DFT results

monoclinic AuNb₃Ti₆ (space group P2₁/m, #11) by r2SCAN => nearest-neighbour Ti–Au distance 2.74 Å, nearest-neighbour Ti–Nb distance 2.74 Å, Ti–Ti nearest-neighbor distance 2.82 Å
tetragonal NPtTi₂Zr (space group P4/mmm, #123) by r2SCAN => mean atoms-in-molecules (AIM) charge on Zr 1.75 e, mean atoms-in-molecules (AIM) charge on Ti 1.46 e, mean atoms-in-molecules (AIM) charge on Pt -2.65 e, mean atoms-in-molecules (AIM) charge on N -2.02 e
monoclinic PdRuSb₆ (space group C2/m, #12) by r2SCAN+rVV10 => formation energy per atom -0.28 eV atom⁻¹
rhombohedral Cl₆LiNaPb₂ (space group R3, #146) by r2SCAN+rVV10 => convex hull distance ΔE_hull 44 meV atom⁻¹, atomisation energy per atom 3.37 eV atom⁻¹, ρ_calc 4.24 g/cc, heat of formation with spin-orbit effects included -1.626 eV atom⁻¹
La3NTeSe (space group P21/m) by r2SCAN+rVV10 => real part of the dielectric function at 633 nm 2.9, Im(ε) at 633 nm 2.7
monoclinic CuS₄TlU (space group P2₁/m, #11) by r2SCAN => formation energy per atom -0.96 eV atom⁻¹
tetragonal CuInPt₆ (space group P4/mmm, #123) by r2SCAN (remark: metallic, and in good metals electrons carry most of the heat) => B/G ratio 3.89, longitudinal sound velocity 4.11 km/s, vt 1.80 km/s, average sound velocity 2.03 km/s, characteristic Debye temperature Θ 244 K, κL,min 0.70 W/mK
rhombohedral Ba₂Bi₂In₁₅ (space group R3̄m, #166) by r2SCAN => computed band gap 0.00 eV
cubic Pd₃S₂Sn₂ (space group I2₁3, #199) by r2SCAN => reflectance trough wavelength 530 nm, R at the reflectance dip 41 %
Ba5Au4In (space group P4/mmm) by r2SCAN => Im ε_inter at ħω = 0.5 eV 48, Im ε_inter at ħω = 0.75 eV 22, Im ε_inter at ħω = 1 eV 12, Im ε_inter at ħω = 1.25 eV 11, Im ε_inter at ħω = 1.5 eV 10, Im ε_inter at ħω = 2 eV 7.2
tetragonal CuGe₃Ir₄Y₂ (space group P4̄m2, #115) by r2SCAN => 4d orbital population per Y atom (occupied states) 2.0, occupied Y 4d band center relative to the Fermi level -2.97 eV, 5d orbital population per Ir atom (occupied states) 8.2, occupied Ir 5d band center relative to the Fermi level -3.09 eV, 3d orbital population per Cu atom (occupied states) 9.7, occupied Cu 3d band center relative to the Fermi level -3.10 eV
orthorhombic SrTeO₄ (strontium tellurate) (space group Pbcn, #60) by r2SCAN => electron effective mass along c 0.50 m0, electron mass parallel to the b-axis 0.54 m0, electron effective mass me* along the a direction 0.72 m0